First-principles data

Task: estimate the r2SCAN result for Ag<sub>3</sub>SbS<sub>4</sub> [Pmn2<sub>1</sub>].
Answer: mass density 4.91 g/cc, E<sub>hull</sub> (compound itself excluded from the hull) 11 meV/atom and cohesive energy E<sub>c</sub> 3.04 eV/atom

Q: What does r2SCAN give for CdAlAsSe [Pca2<sub>1</sub>]?
A: The mass density is 4.79 g/cc, the E<sub>hull</sub> (compound itself excluded from the hull) is 0 meV/atom and the cohesive energy E<sub>c</sub> is 3.21 eV/atom.

Q: What does r2SCAN give for Hf5C4N [Immm]?
A: The mass density is 12.86 g/cc, the E<sub>hull</sub> (compound itself excluded from the hull) is -2 meV/atom, the cohesive energy E<sub>c</sub> is 8.01 eV/atom and the DOS(E<sub>F</sub>) is 0.14 per eV per atom.

Q: What does r2SCAN+rVV10 give for Ta<sub>5</sub>Ga<sub>2</sub>As [I4/mcm]?
A: The mass density is 14.22 g/cc, the E<sub>hull</sub> (compound itself excluded from the hull) is -5 meV/atom, the cohesive energy E<sub>c</sub> is 6.73 eV/atom and the DOS(E<sub>F</sub>) is 0.19 per eV per atom.